{"compound": "BaSiTeO6", "space_group": "P312", "method": "r2SCAN", "density-of-states mass of conduction electrons [m₀]": 0.59, "conduction-band effective DOS at room temperature [cm⁻³]": 1.1e+19, "energy separation to the next conduction band [eV]": 2.60, "effective mass of a hole (m*_h) [m₀]": 5.1, "m_dh* [m₀]": 16, "VB effective density of states at room temperature [cm⁻³]": 1.6e+21}
{"compound": "Br₁₂Cs₄In₃Pu", "space_group": "No. 229", "method": "r2SCAN+U", "V_zz(Cs) [×10²¹ V/m²]": 1.26, "Cs quadrupolar asymmetry parameter η_Q": 0.03, "magnitude of the Cs quadrupole coupling constant [MHz]": 0.105, "highest zero-field quadrupole resonance frequency of the Cs nuclei [MHz]": 0.022, "V_zz(In) [×10²¹ V/m²]": 6.56, "In quadrupolar asymmetry parameter η_Q": 0.01}
{"compound": "Al₃Ni₄Ta", "space_group": "No. 166", "method": "r2SCAN", "L* (CIELAB colour)": 74, "a* coordinate in CIELAB color space": 0.00, "CIELAB yellow-blue coordinate b*": 0.00, "chroma C*": 0.00}
{"compound": "Ni₅RhSe₁₂", "space_group": "No. 12", "method": "r2SCAN+rVV10", "net magnetic moment μ [μB per atom]": 0.00}
{"compound": "samarium oxycarbonate", "space_group": "No. 63", "method": "r2SCAN", "hole effective mass along [001] [m₀]": 1.1, "b-axis hole effective mass [m₀]": 2.2, "hole effective mass along the a axis [m₀]": 3.1}
{"compound": "CrMg₂S₈V₃", "space_group": "No. 166", "method": "r2SCAN", "magnitude of the Cr quadrupole coupling constant [MHz]": 4.52, "highest zero-field quadrupole resonance frequency of the Cr nuclei [MHz]": 2.26, "V_zz(V) [×10²¹ V/m²]": -7.31, "V quadrupolar asymmetry parameter η_Q": 0.21, "magnitude of the V quadrupole coupling constant [MHz]": 9.19, "highest zero-field quadrupole resonance frequency of the V nuclei [MHz]": 1.96}
{"compound": "La₂O₆W", "space_group": "No. 19", "method": "r2SCAN", "hole effective mass along the a axis [m₀]": 6.5, "hole effective mass along [001] [m₀]": 9.7, "b-axis hole effective mass [m₀]": 14}
{"compound": "CuIrRh₂Y₄", "space_group": "No. 123", "method": "r2SCAN", "imaginary dielectric function ε_2 (interband only) at 0.5 eV": 88, "imaginary dielectric function ε_2 (interband only) at 0.75 eV": 48, "imaginary dielectric function ε_2 (interband only) at 1 eV": 26, "imaginary dielectric function ε_2 (interband only) at 1.25 eV": 18, "imaginary dielectric function ε_2 (interband only) at 1.5 eV": 14, "imaginary dielectric function ε_2 (interband only) at 2 eV": 8.6}